Calculated properties

## amorphous In-Ga oxide (In:Ga = 1:1), O atom (bonded to 3 In and 1 Ga; 3.85 Å from the defect) at an O vacancy holding two H (charge 0; as two H on metals; the missing O was bonded to 2 In and 2 Ga; nearest metals Ga at 2.2 Å, Ga at 2.2 Å, In at 2.3 Å, In at 2.8 Å and In at 3.4 Å)
LAK on r2SCAN geometries results
remark: such values missed their lab check; a learned potential made the glass
¹⁷O QCC (C_Q): 2.37 MHz

## amorphous In-Ga-Zn oxide (In:Ga:Zn = 1:4:1), O atom (bonded to 2 Ga and 2 Zn; 3.79 Å from the defect) at an O vacancy holding two H (charge +2; as one H on metal and a hydroxyl; the missing O was bonded to 3 Ga and 1 Zn; nearest metals Ga at 1.8 Å, Ga at 2.0 Å, Ga at 2.4 Å, Zn at 2.7 Å and Ga at 3.5 Å)
HSE06 on r2SCAN geometries results
remark: such values missed their lab check; a learned potential made the glass
¹⁷O QCC (C_Q): -2.29 MHz